DFT results

Mg₆Bi₂N (space group Fm3̄m), Mg_Bi⁰ center, 36-atom supercell, referenced to the pure elements by TPSS (remark: doubtful: it includes the strain energy of another functional's geometry) -> energy of formation 0.82 eV
PbCdSnTe3 (space group P1), neutral Pb-on-Te antisite (next to 3 Cd, 2 Pb and 1 Sn), 36-atom cell, from the pure elements by PBEsol -> energy of formation 1.47 eV
ordered TaWS₁.₅Se₂.₅ (space group P3m1), S_W⁰ center (site 2 of 2), 36-atom supercell, referenced to the pure elements by r2SCAN+rVV10 -> energy of formation 4.67 eV
AuIn2Sn2Sb (space group R-3m), neutral In vacancy, 24-atom cell, from the pure elements by PET-OMat-S (machine-learned potential) -> energy of formation 0.33 eV